DFT results

- Cu₈Ga₂Si (C2/m, no. 12): r2SCAN ħω_p 7.44 eV, rms electron group velocity at EF 9.95 ×10⁵ m/s, ρλ 9.18 ×10⁻¹⁶ Ω m², minimum plasma energy ħω_p 7.13 eV, ωp,max 7.67 eV, ρλ product along the best axis 8.92 ×10⁻¹⁶ Ω m²
- Ti₃Zn₂Ga₄ (C2/m, no. 12): r2SCAN minimum Zn–Ga interatomic distance 2.40 angstrom, minimum Ti–Ga interatomic distance 2.81 angstrom